DFT results

Task: estimate the PET-OMAD-S (machine-learned potential) result for AlZn$_{2}$Mg$_{2}$ (P4/mbm, #127).
Answer: cell volume per atom 17.9 Å^3/atom

Task: estimate the r²SCAN result for the (110) facet of V$_{2}$Y$_{2}$O$_{7}$ (C2/m, #12) (16.0 Å slab).
Answer: average nearest-neighbor distance 1.852 angstrom, extent of the slab's atomic coordinates along the surface normal 15.14 angstrom and separation of the closest pair of atoms 1.693 angstrom